Computed values

Formula, Space group, Theory, Result
Y2RuPd, "Fm-3m, cubic", r2SCAN, states at the Fermi level per eV per atom of its element (Y 4d) 0.34; states at the Fermi level per eV per atom of its element (Ru 4d) 0.39; states at the Fermi level per eV per atom of its element (Pd 4d) 0.25
CaPd6In6, Immm, r2SCAN, states at the Fermi level per eV per atom of its element (Ca 3d) 0.43; states at the Fermi level per eV per atom of its element (Pd 4d) 0.45; states at the Fermi level per eV per atom of its element (In 5s) 0.073; states at the Fermi level per eV per atom of its element (In 5p) 0.61
Eu2ZnP2, "Cmc2_1, orthorhombic", r2SCAN, states at the Fermi level per eV per atom of its element (Eu 5d) 0.073; states at the Fermi level per eV per atom of its element (Eu 4f) 0.26; states at the Fermi level per eV per atom of its element (Zn 3d) 0.002; states at the Fermi level per eV per atom of its element (P 3p) 0.032
La2MgAu4Al3, "P-4m2, tetragonal", r2SCAN, states at the Fermi level per eV per atom of its element (La 5d) 1.36; states at the Fermi level per eV per atom of its element (La 4f) 0.10; states at the Fermi level per eV per atom of its element (Au 5d) 0.11; states at the Fermi level per eV per atom of its element (Al 3p) 0.62
CuMnCr4Se8, "F-43m, cubic", r2SCAN, states at the Fermi level per eV per atom of its element (Cu 3d) 0.36; states at the Fermi level per eV per atom of its element (Mn 3d) 0.13; states at the Fermi level per eV per atom of its element (Cr 3d) 0.17; states at the Fermi level per eV per atom of its element (Se 4p) 0.30
Ba3Pt2Ag3, "Cmcm, orthorhombic", r2SCAN, states at the Fermi level per eV per atom of its element (Ba 5d) 0.31; states at the Fermi level per eV per atom of its element (Pt 5d) 0.12; states at the Fermi level per eV per atom of its element (Ag 4d) 0.028
Y3Ir2PtZn3, "P-62m, hexagonal", r2SCAN, states at the Fermi level per eV per atom of its element (Y 4d) 0.71; states at the Fermi level per eV per atom of its element (Ir 5d) 0.39; states at the Fermi level per eV per atom of its element (Pt 5d) 0.14; states at the Fermi level per eV per atom of its element (Zn 3d) 0.010
LaZnAl, "Pnma, orthorhombic", r2SCAN, states at the Fermi level per eV per atom of its element (La 5d) 0.53; states at the Fermi level per eV per atom of its element (La 4f) 0.054; states at the Fermi level per eV per atom of its element (Zn 3d) 0.009; states at the Fermi level per eV per atom of its element (Al 3p) 0.15
Ca5Pt3, P63/mcm, r2SCAN, states at the Fermi level per eV per atom of its element (Ca 3d) 0.20; states at the Fermi level per eV per atom of its element (Pt 5d) 0.062
Ag5Al2, "Immm, orthorhombic", r2SCAN, states at the Fermi level per eV per atom of its element (Ag 4d) 0.051; states at the Fermi level per eV per atom of its element (Al 3p) 0.38
ScAg3Zn2, "P6_3/mmc, hexagonal", r2SCAN, states at the Fermi level per eV per atom of its element (Sc 3d) 1.26; states at the Fermi level per eV per atom of its element (Ag 4d) 0.054; states at the Fermi level per eV per atom of its element (Zn 3d) 0.008
YCrOTe2, "C2/m, monoclinic", r2SCAN, states at the Fermi level per eV per atom of its element (Y 4d) 0.067; states at the Fermi level per eV per atom of its element (Cr 3d) 0.40; states at the Fermi level per eV per atom of its element (O 2p) 0.017; states at the Fermi level per eV per atom of its element (Te 5s) 0.028; states at the Fermi level per eV per atom of its element (Te 5p) 0.28